DFT results

DFT-PBEsol gives Cu2GeSiAs4 [I-42m, #121] an elastic constant C33 of 131.1 GPa, an elastic constant C44 of 44.61 GPa, a Poisson's ratio (Hill average) of 0.339, a longitudinal speed of sound in a polycrystal of 4.709 km/s, a transverse speed of sound in a polycrystal of 2.326 km/s and an elastic Debye temperature of 284.6 K. DFT-PBEsol gives Ti3Mo2Ge3C8 [P3m1, #156] an elastic constant C33 of 355.7 GPa, an elastic constant C44 of 34.64 GPa, a Poisson's ratio (Hill average) of 0.347, a longitudinal speed of sound in a polycrystal of 7.082 km/s, a transverse speed of sound in a polycrystal of 3.424 km/s and an elastic Debye temperature of 493.8 K. DFT-PBEsol predicts that TiCoSi [P63mc, #186] has an elastic constant C33 of 222.0 GPa, an elastic constant C44 of 83.47 GPa, a Drude plasma energy (mean over directions) of 3.231 eV, a Drude plasma energy (in the basal plane) of 3.100 eV, a Drude plasma energy (along c) of 3.477 eV and a resistivity times mean free path, ρλ (mean over directions) of 11.86 10⁻¹⁶ Ω m². DFT-PBEsol predicts that CaZrSb [P4/nmm, #129] has an elastic constant C33 of 116.9 GPa, an elastic constant C44 of 35.18 GPa, a Drude plasma energy (mean over directions) of 2.711 eV, a Drude plasma energy (in the basal plane) of 3.279 eV, a resistivity times mean free path, ρλ (mean over directions) of 32.70 10⁻¹⁶ Ω m² and a resistivity times mean free path, ρλ (in the basal plane) of 22.35 10⁻¹⁶ Ω m². optB88-vdW predicts that Sr4N2HBr [R-3m, #166] has an elastic constant C33 of 71.32 GPa, an elastic constant C44 of 27.09 GPa, a Poisson's ratio (Hill average) of 0.225, a longitudinal speed of sound in a polycrystal of 4.495 km/s, a transverse speed of sound in a polycrystal of 2.679 km/s and an elastic Debye temperature of 313.4 K. vdW-DF3-opt1 predicts that LaSc2In3 [P4/mmm] has an elastic constant C33 of 90.41 GPa, an elastic constant C44 of 54.25 GPa and a Poisson's ratio (Hill average) of 0.324. DFT-PBEsol gives Sr3Sc2O5Se [P4/mmm] an elastic constant C33 of 109.2 GPa, an elastic constant C44 of 27.32 GPa, a Poisson's ratio (Hill average) of 0.304, a longitudinal speed of sound in a polycrystal of 5.513 km/s, a transverse speed of sound in a polycrystal of 2.925 km/s and an elastic Debye temperature of 384.2 K. DFT-PBEsol gives Zr3Cu2NiGa3 [P-62m, #189] an elastic constant C33 of 202.8 GPa, an elastic constant C44 of 107.5 GPa, a Poisson's ratio (Hill average) of 0.271, a longitudinal speed of sound in a polycrystal of 5.603 km/s, a transverse speed of sound in a polycrystal of 3.140 km/s and an elastic Debye temperature of 416.2 K. DFT-PBEsol gives Sr2Zn2OSe2F2 [I4/mmm, #139] an elastic constant C33 of 74.93 GPa, an elastic constant C44 of 31.34 GPa, a Poisson's ratio (Hill average) of 0.307, a longitudinal speed of sound in a polycrystal of 4.503 km/s, a transverse speed of sound in a polycrystal of 2.376 km/s and an elastic Debye temperature of 307.6 K. DFT-PBEsol predicts that Ca3Al2S6 [R3, #146] has an elastic constant C33 of 64.02 GPa, an elastic constant C44 of 12.19 GPa, a Poisson's ratio (Hill average) of 0.311, a longitudinal speed of sound in a polycrystal of 4.384 km/s, a transverse speed of sound in a polycrystal of 2.294 km/s and an elastic Debye temperature of 263.7 K. DFT-PBEsol gives Sc4InGaC2 [P-6m2] an elastic constant C33 of 187.2 GPa, an elastic constant C44 of 44.65 GPa, a Poisson's ratio (Hill average) of 0.242, a longitudinal speed of sound in a polycrystal of 6.019 km/s, a transverse speed of sound in a polycrystal of 3.510 km/s and an elastic Debye temperature of 447.2 K. DFT-PBEsol predicts that Pb3Si2 [R-3m, #166] has an elastic constant C33 of 78.40 GPa, an elastic constant C44 of 16.28 GPa, a Poisson's ratio (Hill average) of 0.296, a longitudinal speed of sound in a polycrystal of 3.086 km/s, a transverse speed of sound in a polycrystal of 1.661 km/s and an elastic Debye temperature of 174.4 K. DFT-PBEsol gives Sn6SiC [P3m1, #156] an elastic constant C33 of 112.2 GPa, an elastic constant C44 of 21.65 GPa, a Poisson's ratio (Hill average) of 0.320, a Vickers hardness (empirical estimate) of 3.185 GPa, a longitudinal speed of sound in a polycrystal of 3.769 km/s and a transverse speed of sound in a polycrystal of 1.939 km/s. DFT (LDA) gives RbRhO2 [R-3m, #166] an elastic constant C33 of 214.0 GPa, an elastic constant C44 of 70.71 GPa, a Poisson's ratio (Hill average) of 0.265, a longitudinal speed of sound in a polycrystal of 5.991 km/s, a transverse speed of sound in a polycrystal of 3.388 km/s and an elastic Debye temperature of 479.1 K. DFT-PBEsol gives HfCr5Ga2 [P-4m2, #115] an elastic constant C33 of 343.3 GPa, an elastic constant C44 of 69.49 GPa, a Poisson's ratio (Hill average) of 0.291, a longitudinal speed of sound in a polycrystal of 5.805 km/s, a transverse speed of sound in a polycrystal of 3.150 km/s and an elastic Debye temperature of 445.6 K. DFT-PBEsol predicts that YAu2Ga3 [P6/mmm, #191] has an elastic constant C33 of 170.1 GPa, an elastic constant C44 of 21.05 GPa, a Drude plasma energy (mean over directions) of 6.041 eV, a Drude plasma energy (in the basal plane) of 5.983 eV, a Drude plasma energy (along c) of 6.155 eV and a resistivity times mean free path, ρλ (mean over directions) of 13.16 10⁻¹⁶ Ω m².